Computed values

compound	space group	system	theory	result
tetragonal CuPt2W	#123	+1.5% (100) biaxial strain	EAM (force field)	lowest optical phonon frequency at Γ (imaginary shown as negative) 66.24 cm⁻¹
tetragonal Ca4SbTe2Cl	#139	-	DFT (PBEsol)	elastic tensor component C33 64.27 GPa; elastic tensor component C44 17.01 GPa; highest Gamma-point phonon wavenumber of the calculated cell 191.5 cm⁻¹; isotropic Poisson ratio (VRH) 0.240; vL (polycrystal) 4.118 km/s; transverse wave speed cT in a polycrystalline solid 2.408 km/s